Calculated properties

1. Cu2LaSi2 in I4/mmm: LAK (remark: not checked against measurements) Sharvin conductance per unit area through the (001) plane 0.494 ×10¹⁵ S/m², Sharvin conductance per unit area through the (100) plane 0.477 ×10¹⁵ S/m², Sharvin conductance per unit area through the (110) plane 0.449 ×10¹⁵ S/m², Sharvin conductance per unit area through the (101) plane 0.482 ×10¹⁵ S/m², Sharvin conductance per unit area through the (111) plane 0.458 ×10¹⁵ S/m², orientation-averaged ballistic conductance per unit area 0.484 ×10¹⁵ S/m²